First-principles data

crystal, space group, theory, result
KRa2BiO5 (potassium radium bismuth oxide), "Immm, #71", r²SCAN, E_hull 10 meV atom⁻¹; energy of cohesion 4.19 eV atom⁻¹; volumetric mass density 7.25 g/cc; DFT+SOC formation energy -1.892 eV atom⁻¹
C28H16N4O2S2, P-1, r2SCAN+rVV10, EFG tensor eigenvalue Vzz for O 17.0 ×10²¹ V/m²; EFG asymmetry (O) 0.67; magnitude of the O quadrupole coupling constant 10.5 MHz; highest pure quadrupole resonance frequency of oxygen 2.94 MHz; EFG tensor eigenvalue Vzz for S 17.2 ×10²¹ V/m²; EFG asymmetry (S) 0.75